Computed values

LDA (VWN) gives simple cubic Bi a density of states within about 0.2 eV of the Fermi level of 0.551 states/eV per atom and a mean Fermi velocity of 16.92 10⁵ m/s.